{"compound": "an amorphous solid of 9.2% Na2O, 10.9% K2O, 12.3% BaO, 8.1% Al2O3, 2.4% SiO2, 57.2% P2O5 by moles", "method": "r2SCAN+rVV10", "remark": "a learned potential made the glass", "average Born effective charge of Si [e]": 3.42}